{"formula": "BiSnSbTe₄", "sg": "C2/m, no. 12", "case": "two-dimensional crystal, 2 layers thick", "xc": "DFT (LDA)", "ionization energy [eV]": 5.03}
{"formula": "GeSi3", "sg": "P2/m", "case": "(001) surface, 20.1 Å film, hydrogen-capped", "xc": "PBE0@PBE", "ionization energy [eV]": 5.02}
{"formula": "Cs₃BrI₂", "sg": "P4/mmm, no. 123", "case": "(110) slab, 9.4 Å slab", "xc": "DFT (LDA)", "ionization energy [eV]": 5.21}
{"formula": "AlBN₂", "case": "(11-20) thin film, ~7 Å thick, outermost N replaced by P", "xc": "rev-vdW-DF2", "ionization energy [eV]": 5.51}
{"formula": "CuAgLi₄Sb₂", "sg": "R3m, no. 160", "case": "(11-20) slab, 6.9 Å slab", "xc": "vdW-DF-C09", "ionization energy [eV]": 3.58}
{"formula": "BiBr₃", "case": "two-dimensional crystal", "xc": "optB88-vdW", "ionization energy [eV]": 7.45}
{"formula": "HgGeSe₂", "sg": "Pmn2₁, no. 31", "case": "(100) slab, 5.9 Å slab", "xc": "DFT-PBE", "ionization energy [eV]": 5.36}
{"formula": "Mg₂SSe", "sg": "P3m1, no. 156", "case": "(11-20) slab, 8.3 Å slab", "xc": "r²SCAN+D3(BJ)", "ionization energy [eV]": 6.68}
{"formula": "Ga₂InP₂As", "sg": "Cm, no. 8", "case": "(010) slab, 6.0 Å slab", "xc": "DFT-r2SCAN", "ionization energy [eV]": 5.45}
{"formula": "NaH", "sg": "Fm-3m", "case": "(110) surface, 8.5 Å film", "xc": "revPBE+D3", "ionization energy [eV]": 4.11}
{"formula": "ZrSiS", "sg": "P4/nmm, no. 129", "case": "(100) slab, 7.0 Å slab", "xc": "DFT-r2SCAN", "ionization energy [eV]": 4.89}
{"formula": "HfSSe", "case": "two-dimensional crystal", "xc": "RPBE", "ionization energy [eV]": 5.71}
{"formula": "In₂SeS", "sg": "R3m, no. 160", "case": "two-dimensional crystal, 3 layers thick", "xc": "r²SCAN+D3(BJ)", "remark": "doubtful", "ionization energy [eV]": 5.78}
{"formula": "MoSeTe", "sg": "R3m, no. 160", "case": "two-dimensional crystal, 2 layers thick", "xc": "DFT-r2SCAN", "remark": "doubtful", "ionization energy [eV]": 5.68}
{"formula": "zinc-blende BSb", "case": "(110) slab, 7.4 Å slab", "xc": "RPBE", "ionization energy [eV]": 4.64}
{"formula": "YScO₃", "sg": "C2/m, no. 12", "case": "(100) slab, 11.6 Å slab", "xc": "DFT (LDA)", "ionization energy [eV]": 6.13}
{"formula": "In3GaTe4", "sg": "I-42m", "case": "(100) surface, 8.2 Å film", "xc": "DFT-PBE", "ionization energy [eV]": 4.67}
{"formula": "scheelite-type BiAsO₄", "case": "(001) slab, 5.8 Å slab", "xc": "DFT-PBEsol", "ionization energy [eV]": 7.23}
{"formula": "In3Ga3S3TeSe2", "case": "sheet", "xc": "DFT-PBEsol", "remark": "doubtful", "ionization energy [eV]": 5.72}
{"formula": "ZnLaSbO", "case": "(100) thin film, ~8 Å thick, indexed on the ordered crystal's axes, outermost Sb replaced by Bi", "xc": "WC", "ionization energy [eV]": 2.81}
{"formula": "AlScO₃", "sg": "R3c, no. 161", "case": "(11-20) slab, 5.1 Å slab", "xc": "DFT-PBE", "ionization energy [eV]": 6.42}
{"formula": "In2TeSe", "sg": "Cm", "case": "sheet, 1 layer", "xc": "r²SCAN+D3(BJ)", "remark": "doubtful", "ionization energy [eV]": 5.85}
{"formula": "InCdScO₄", "sg": "R3m, no. 160", "case": "(11-20) slab, 8.5 Å slab", "xc": "DFT (LDA)", "ionization energy [eV]": 5.76}
{"formula": "SnPtS2Se2", "sg": "Pm", "case": "sheet, 3 layers", "xc": "DFT (LDA)", "remark": "doubtful", "ionization energy [eV]": 6.14}
{"formula": "Sb2Te3", "case": "sheet", "xc": "DFT (LDA)", "ionization energy [eV]": 5.00}
{"formula": "Bi₄SeTe₅", "case": "neutral Te vacancy (V_Te) (site 1 of 3) in a sheet, calculated in a cell of 20 atoms", "xc": "HSE06+D3(BJ)", "remark": "doubtful", "ionization energy [eV]": 5.08}
{"formula": "BiSbSeTe₂", "sg": "C2/m, no. 12", "case": "two-dimensional crystal, 2 layers thick", "xc": "HSE06@PBE", "ionization energy [eV]": 4.95}
{"formula": "orthorhombic CaCl₂", "sg": "Pnnm, no. 58", "case": "(001) slab, 8.2 Å slab", "xc": "DFT-HSE06", "ionization energy [eV]": 8.06}
{"formula": "AlGaAs₂", "sg": "Cm, no. 8", "case": "(010) slab, 6.0 Å slab", "xc": "DFT-PBEsol", "ionization energy [eV]": 5.41}
{"formula": "Al₃In₂P₅", "sg": "Imm2, no. 44", "case": "(100) slab, 8.0 Å slab", "xc": "HSE06@PBE", "ionization energy [eV]": 6.04}
{"formula": "As", "case": "two-dimensional crystal, at an in-plane biaxial strain of +2%", "xc": "DFT (LDA)", "ionization energy [eV]": 4.33}
{"formula": "GaIn₂As₃", "case": "(11-20) thin film, roughly 11 Å in thickness, a {110} face of the cubic parent, outermost arsenic substituted with phosphorus", "xc": "HSE06@PBE", "ionization energy [eV]": 5.36}